DFT results

[DFT-r2SCAN] monoclinic ZrO2 (P21/c), N on O's site next to Ti on Zr's site, charge +2, at a 3-fold site of O, C1 symmetry, local vibrational mode: the only one, mainly a stretch of O-N (remark: its lab check passed, but had no case like this): ν_harm(¹⁵N) − ν_harm(¹⁴N) for isotopic substitution of the defect N = -18.1 cm⁻¹, Δω_harm (¹⁶O → ¹⁸O at an O site 1.37 Å from the defect N) = -25.4 cm⁻¹